Calculated properties

| compound | space group | case | theory | vacuum work function [eV] |
|---|---|---|---|---|
| Zr6ON | R-3 | (10-10) surface, ending in Zr6ON over Zr6ON | DFT-r2SCAN | 3.11 |
| o-MAX TiMo2AlC2 | - | (10-10) face, top layer 0.5 Al (out of TiAl), then Mo (out of MoC), C (out of MoC), TiAl0.5 (out of TiAl) and MoC | DFT-r2SCAN | 4.10 |
| Fe7Al2 | P-3m1 | (0001) surface, ending in Fe over Fe and Fe | DFT-r2SCAN | 3.83 |
| Y6 Zn23 | Fm-3m | (110) face, top layer Y2Zn11, then 2 Zn | DFT-r2SCAN | 4.04 |
| Al9 La1 Ni3 | R32 | (10-11) face, top layer La, then NiAl | DFT-r2SCAN | 3.40 |
| CaNiPt | Imma | (011) surface, ending in Pt over Ca | DFT-r2SCAN | 3.52 |
| Ge2 La1 Mg1 Pt1 | I-4m2 | (001) face, top layer half a plane of Ge, then La | DFT-r2SCAN | 3.98 |
| AgPdRhO4 | Imma | (011) surface, ending in half a plane of Pd over Ag | DFT-r2SCAN | 4.51 |
| Mn2 Nb1 Ta1 | P4/mmm | (100) face, top layer TaNb, then 2 Mn | DFT-r2SCAN | 4.41 |
| As1 Ge2 Te4 | C2/m | (20-1) face, top layer Te, then Ge | r2SCAN+rVV10 | 4.77 |
| B2 Fe2 Y1 | I4/mmm | (001) face, top layer B, then 2 Fe | DFT-r2SCAN | 5.47 |
| Ag2 Hg1 S2 Sn1 Te2 | Fmm2 | (111) face, top layer half a plane of Te, then Ag | r2SCAN+rVV10 | 5.49 |